substitutional Li on the Zr site in amorphous Ru50Zr50, mean over sites
functional: r2SCAN meta-GGA
remark: this method missed its lab check; a learned potential made the glass; some hops end in hardly any well; only 1 site gave a value; sites were chosen for an easy hop of the host's atom
activation energy of the vacancy hop relative to Zr's own (barrier difference less binding): -0.11 eV